## Mg6SbPN2 [Fm-3m, No. 225], start: r²SCAN
G0W0 from r2SCAN results
smallest direct quasiparticle gap from G0W0 on top of r2SCAN: 2.32 eV
minimum direct gap minus fundamental gap from G0W0 on top of r2SCAN: 0.02 eV

## TiZrSr2N4 [P4mm, No. 99], start: r²SCAN
G0W0 from r2SCAN results
smallest direct quasiparticle gap from G0W0 on top of r2SCAN: 2.20 eV
minimum direct gap minus fundamental gap from G0W0 on top of r2SCAN: 0.02 eV

## Sb2O5 (antimonic oxide) [C2/c, No. 15], start: r²SCAN
G0W0 from r2SCAN results
smallest direct quasiparticle gap from G0W0 on top of r2SCAN: 3.41 eV
minimum direct gap minus fundamental gap from G0W0 on top of r2SCAN: 0.02 eV

## B2SeS [R3m], start: r²SCAN
G0W0 from r2SCAN results
smallest direct quasiparticle gap from G0W0 on top of r2SCAN: 4.47 eV
minimum direct gap minus fundamental gap from G0W0 on top of r2SCAN: 1.41 eV

## Na4P2Se6 [P-1], start: r²SCAN
G0W0 from r2SCAN results
smallest direct quasiparticle gap from G0W0 on top of r2SCAN: 3.70 eV
minimum direct gap minus fundamental gap from G0W0 on top of r2SCAN: 0.13 eV

## Ruddlesden-Popper ZrBa2O4 [I4/mmm, No. 139], start: r²SCAN
G0W0 from r2SCAN results
smallest direct quasiparticle gap from G0W0 on top of r2SCAN: 5.38 eV
minimum direct gap minus fundamental gap from G0W0 on top of r2SCAN: 0.18 eV

## TeO3 (tellurium(VI) oxide) [Cmcm, No. 63], start: r²SCAN
G0W0 from r2SCAN results
smallest direct quasiparticle gap from G0W0 on top of r2SCAN: 3.23 eV
minimum direct gap minus fundamental gap from G0W0 on top of r2SCAN: 0.00 eV

## Hf2As4O13 [P21], start: r²SCAN
G0W0 from r2SCAN results
smallest direct quasiparticle gap from G0W0 on top of r2SCAN: 5.71 eV
minimum direct gap minus fundamental gap from G0W0 on top of r2SCAN: 0.05 eV